Computed values

- Sn₃Ge (space group I4̄2d, No. 122), in the InSn₃ lattice: HSE06 density of states within about 0.2 eV of the Fermi level 0.448 states/eV per atom
- ZnBi₂ (space group P3̄m1, No. 164): PBEsol (remark: doubtful) density of states within about 0.2 eV of the Fermi level 0.493 states/eV per atom
- GeBi₂Se₄ (space group R3̄m, No. 166), biaxially strained by +1.6% in the (0001) plane: LDA density of states within about 0.2 eV of the Fermi level 0.419 states/eV per atom
- LaFeSi₃ (space group I4mm, No. 107), -4.5% axial strain along [110] at fixed cross-section: MS-PBEl density of states within about 0.2 eV of the Fermi level 0.429 states/eV per atom, energy relative to the unstrained cell 25.31 meV/atom, uniaxial stress, positive in tension -11.18 GPa